First-principles data

## In3SiCN3 (Pm), on the lattice of Ga3SiCN3
RS-DDH results
computed band gap: 3.02 eV

## NiPtTe10 (No. 12)
HSE06 results
computed band gap: 0.00 eV

## BeGe2N4Zn (No. 82)
HISS+SOC results
computed band gap: 4.71 eV

## zeta′-Au5Sn
HSE12 results
computed band gap: 0.00 eV
observed: band gap = 0 eV (a metal, no gap)

## tetragonal strontium hafnate, +1% isotropic strain within the (001) plane
HSE06 results
computed band gap: 5.66 eV
observed: unstrained SrHfO3 (cubic perovskite, Pm-3m): band gap = 6.1 eV

## Al4GaN5 (No. 71), at 9 gigapascals
GW (G0W0 from r²SCAN) results
computed band gap: 5.23 eV

## Gd2CoIr5Pt4 (Immm)
HSE06 results
remark: doubtful: the cell isn't fully relaxed
computed band gap: 0.00 eV

## MgIn2Se4 (P-42m)
PBEsol+D3(BJ) results
computed band gap: 1.07 eV

## In2Si2O7 (indium disilicate) (No. 12), +2% [001] uniaxial strain
r2SCAN results
computed band gap: 3.62 eV

## AlB2-type hafnium diboride (No. 191), +0.75% isotropic strain within the (10-10) plane
HSE06 results
computed band gap: 0.00 eV
observed: unstrained HfB2 (P6/mmm): band gap = 0 eV (a metal, no gap)

## Mn2Nb3Ta (No. 42)
HSE06 results
computed band gap: 0.00 eV

## AlGa3N4 (No. 38), +3% [001] uniaxial strain
PBEsol+D3(BJ) results
computed band gap: 2.13 eV
observed: Al0.25Ga0.75N (alloy, amorphous): optical gap = 4.1 eV (film, from transmission cutoff near 300 nm, UV-visible transmission)

## CsBrF6 (R-3m)
HISS+SOC results
computed band gap: 5.66 eV

## N2VW (No. 25)
SCAN+rVV10 results
computed band gap: 0.00 eV

## In3Ni2 (No. 164), -1.6% [11-20] uniaxial strain
AM05 results
computed band gap: 0.00 eV

## Mn2Sn (No. 139)
HSE06 results
remark: doubtful: it relaxed to a cell whose proportions differ from the given one's by over 8%
computed band gap: 0.00 eV

## RaAl2Br6 (R3)
HSEsol results
computed band gap: 4.24 eV

## fluorite-type AuIn2, +0.5% isotropic strain within the (110) plane
PBEsol results
computed band gap: 0.00 eV
observed: unstrained AuIn2 (Fm-3m): band gap = 0 eV (a metal, no gap)

## MoNV2 (No. 129)
MN12-L results
computed band gap: 0.00 eV

## CoIr3Sb4Te4 (No. 146)
LDA (VWN) results
computed band gap: 0.50 eV

## Mg2SSe (No. 115), [001] axis strained by +2.4%, remaining dimensions unchanged
WC results
computed band gap: 2.58 eV

## ZrO2 (zirconia) (No. 137), [100] axis strained by +3%, remaining dimensions unchanged
HSE12 results
computed band gap: 5.95 eV
observed: unstrained ZrO2 (tetragonal, P42/nmc): band gap = 5.8 eV

## CsMgP (P4/nmm)
MS2 results
computed band gap: 1.69 eV

## CdHgS2 (P-4m2), at 2 GPa
HSE06 results
computed band gap: 1.20 eV